DFT results

compound & symmetry & system & measured & theory & result \\
\hline
TaNbRu2 & P4/mmm & - & - & PET-OMat-S (machine-learned potential) & min. optical phonon freq. at Γ (imag. as negative) 106.8 1/cm \\
Cd4S2SeTe & Cm & - & - & Stillinger-Weber (force field) & min. optical phonon freq. at Γ (imag. as negative) 69.99 1/cm \\
Al3GaIn2N6 & P3m1 & at 10 GPa & - & DFT (r2SCAN) & min. optical phonon freq. at Γ (imag. as negative) 55.41 1/cm; ⟨ε_∞⟩ 5.228; zero-frequency electronic refractive index (directional average) 2.287 \\
SrLaNi2S6 & Fm-3m & - & - & PET-OMat-S (machine-learned potential) & min. optical phonon freq. at Γ (imag. as negative) -126.7 1/cm \\
Nb2Hf3C5 & I4/mmm & - & - & PET-MAD-S 1.6 (machine-learned potential) & min. optical phonon freq. at Γ (imag. as negative) 86.46 1/cm \\
α-SnO & P4/nmm & -0.75% biaxial strain in the (001) plane & - & DFT (LDA) & min. optical phonon freq. at Γ (imag. as negative) 117.1 1/cm \\
LaRbS2 & R-3m & -1.6% uniaxial strain along [0001] & - & DFT-PBEsol & min. optical phonon freq. at Γ (imag. as negative) 72.22 1/cm; ⟨ε_∞⟩ 4.854; zero-frequency electronic refractive index (directional average) 2.203; optical anisotropy Δn (n_e − n_o) -0.280 \\
half-Heusler niobium iron antimonide & - & - & - & MACE-MPA-0 (machine-learned potential) & min. optical phonon freq. at Γ (imag. as negative) 180.7 1/cm \\
Hg3CdMgSe5 & Imm2 & - & - & DFT (r2SCAN) & min. optical phonon freq. at Γ (imag. as negative) 17.33 1/cm \\
SnO2 & P3221 & - & SnO2 (P42/mnm): electronic permittivity 4.1 (approximate value) & DFT-PBEsol & min. optical phonon freq. at Γ (imag. as negative) 96.23 1/cm; ⟨ε_∞⟩ 3.971 \\
TaScK4Cl12 & R-3m & - & - & PET-MAD-S 1.6 (machine-learned potential) & min. optical phonon freq. at Γ (imag. as negative) -57.83 1/cm \\
In2O & Pn-3m & - & - & revPBE & min. optical phonon freq. at Γ (imag. as negative) -90.72 1/cm \\